At the HSE06+D3(BJ)//r2SCAN+rVV10 level, Co_6/1T-HfS2 (monolayer) (lowest-energy geometry found, no chemical reaction with the support) (remark: the same calculation in r2SCAN+rVV10 missed its lab check; a larger cell may hold a lower, longer shape; rests on an intact structure that is metastable against reacting with the surface) shows a binding energy per atom against isolated adatoms (positive if bound) of -0.15 eV, a binding energy per atom against free atoms (positive if bound) of 2.44 eV and an energy to split into adsorbed clusters of 4 and 2 atoms of 0.19 eV.
At the r2SCAN+rVV10//rev-vdW-DF2 level, the reaction CCHCHC(CH)CHC* + O* → CCHCHC(C)CHC* + OH* on Ru(0001) (remark: the same calculation in rev-vdW-DF2 missed its lab check) shows an activation barrier from the separately adsorbed reactants of 1.65 eV.
At the r2SCAN level, a W substitutional on Ga (W_Ga) in IGZO in P2/m, No. 10 (cation-ordered cell, M = 0 μB at charge +3, M = 1 μB at charge +2) (remark: such values missed their lab check) shows a relaxation energy (charge +3, from the geometry of charge +2) of 0.95 eV, a Huang Rhys factor (charge +3, from the geometry of charge +2) of 24, an effective phonon energy (charge +3, along the +3/+2 configuration coordinate) of 34 meV and an effective phonon energy (charge +2, along the +3/+2 configuration coordinate) of 32 meV.
According to ωB97X-D3(BJ), the transition state of the gas-phase protolysis SiBr4 + N2H4 → SiBr3NHNH2 + HBr (singlet path) has a Si-Br distance (breaking bond) of 3.19 Å, a Si-Br Mayer bond order (breaking bond) of 0.23, a H-N distance (breaking bond) of 1.08 Å, a H-N Mayer bond order (breaking bond) of 0.75, a Si-N distance (forming bond) of 1.84 Å and a Si-N Mayer bond order (forming bond) of 1.01.
At the RPBE on rescaled r2SCAN geometries level, a substrate-free layer, 0.68 nm thick, parallel to the (110) plane of tungsten disilicide in I4/mmm, No. 139 (slab of 3 atomic layers, ordered F adlayer (5.6 atoms/nm²) on the top surface, 300 K, transport along [1-1-1]) (remark: not checked against measurements) shows a ballistic conductance per width of 4.68 G₀/nm, a ballistic conductance per cross-sectional area of 0.527 ×10¹⁵ S/m², a ratio to the bulk's ballistic conductance per area of 3.31, a ratio to the bulk's conductivity (at the same constant relaxation time) of 1.48, a share of the ballistic conductance in the majority spin channel of 51 % and a ratio to the clean film's ballistic conductance (along the same crystal direction) of 0.641.
At the r2SCAN-D4//ωB97X-D3(BJ) level, the oxidative addition reaction RhCl3 + H2 → RhH2Cl3 in the gas phase (remark: the same calculation in ωB97M-V missed its lab check on transition metals' reaction enthalpies; a ground state's spin is unsure; a species has a lower, rearranged form; the bond is only partly broken in the product) shows a reaction enthalpy at 298 K of -19.2 kJ/mol.
According to rev-vdW-DF2, CpH(ads) → Cp(ads) + H(ads) on Si-terminated NbSi2(10-12) (remark: this method missed its lab check; the surface itself rearranges) has an activation barrier from the adsorbed reactant of 1.00 eV and an energy of the transition state relative to the gas-phase reactant of -0.39 eV.
At the ωB97M-V//r2SCAN+rVV10 level, the reaction AsH3 → AsH2* + H* (with the H going to the surface's O, opening one of the surface's Si-O bonds) on amorphous SiO2 film surface with an areal OH density of 4.1/nm² (surface cell area 1.45 nm²) (remark: r2SCAN+rVV10 missed its lab check on barriers; one patch of a glass that a learned potential made; the slab has a lower form) shows an activation barrier (from the adsorbed state) of 2.38 eV and a transition-state energy (relative to the separated reactants) of 1.96 eV.
At the r2SCAN+rVV10 level, a 5-layer WS2 slab with the stacking sequence AbA-BcB-AbA-BaB-AbA (stacking listed bottom to top, anions in uppercase) shows a lattice constant (fixed at the lone layer's) of 3.173 Å.
According to HSE06 on r2SCAN+rVV10 geometries, zinc blende AlN co-doped with 8.33% Zn and 8.33% Si on the cation sites (relaxed lattice parameters and positions (zero stress), one Al40Zn4Si4N48 SQS, no configurational averaging) (remark: not checked against measurements) has a highest filled level relative to the wurtzite phase's (aligned at the anions) of 0.38 eV and a lowest empty level relative to the wurtzite phase's (aligned at the anions) of -0.91 eV.
At the r2SCAN+rVV10 level, ZrO2 in the polar orthorhombic Pca2_1 structure with Gd replacing 12.5% and Ge replacing 6.25% of the cations, charge-balanced by vacancies on 3.12% of the O sites (relaxed lattice parameters and positions (zero stress), one Zr26Gd4Ge2O62 SQS, no configurational averaging) (remark: the polar phase is strongly distorted) shows a density of 6.210 g/cm³ and an effective polar phonon frequency of 251 cm-1.
At the scalar-relativistic LDA level, a pair of neutral Co and Zr atoms in vacuum (lowest electronic state found, relative to the separated-atom limit) (remark: not checked against measurements) shows an interaction energy (0.6 Å apart) of 962.0 eV, an interaction energy (0.7 Å apart) of 524.1 eV, an interaction energy (0.8 Å apart) of 287.0 eV, an interaction energy (0.9 Å apart) of 161.8 eV, an interaction energy (1 Å apart) of 92.66 eV and an interaction energy (1.1 Å apart) of 52.37 eV.
At the PBEsol on HSE06 geometries level, the model's 9 O atoms bonded to two Hf and one Si in the amorphous HfO2 in a stack of HfO2/SiO2 dielectric stack on the (001) surface of Si0.75Ge0.25 constrained in plane to the Si lattice constant (remark: atoms' shifts narrowly missed their lab check; one small model of the interface; the alloy is an ordered stand-in; includes this model's interface dipole) shows a mean initial-state O 1s binding-energy shift (relative to the mean line inside the amorphous SiO2 on the channel's upper face) of 0.20 eV, a lowest initial-state O 1s binding-energy shift (relative to the mean line inside the amorphous SiO2 on the channel's upper face) of -0.24 eV and a highest initial-state O 1s binding-energy shift (relative to the mean line inside the amorphous SiO2 on the channel's upper face) of 0.43 eV.
According to ωB97M-V//PBE0-D3(BJ), the gas-phase reaction Li(mmp) → Li + mmp (mmp: 1-methoxy-2-methyl-2-propoxo) (remark: not checked against measurements) has a bond dissociation enthalpy at 298 K of 419.2 kJ/mol, a Gibbs energy of reaction at 298 K and 1 bar of 381 kJ/mol, a Gibbs energy of reaction at 500 K and 1 bar of 354 kJ/mol and a Gibbs energy of reaction at 700 K and 1 bar of 328 kJ/mol.
At the LAK + Landauer transport level, the fcc Cu(111) / D513 Cu2Al3(11-20) junction (stacking from bottom to top, 20:3 coincidence cell, strain ≤ 1.6%, close-packed rows rotated by 13° from one crystal to the next) (remark: the same calculation in r2SCAN missed its lab check on sharp joins of pure metals; an idealized interface) shows a specific resistance of 1.11 fΩ m², a mean electron reflection probability (incident from the lower Cu) of 63.5 %, a mean electron reflection probability (incident from the upper Cu2Al3) of 27.1 % and a Landauer conductance per area of 0.4069 ×10¹⁵ S/m².
According to PBEsol, wurtzite GaN with Zn on 33.3% of the cation sites and Ta on 16.7% of the cation sites (stress-free, one quasi-random Ga24Zn16Ta8N48 cell, lowest unconstrained path found for polarization reversal in 48 formula units) (remark: not checked against measurements) has a switching barrier of 52.3 meV per formula unit.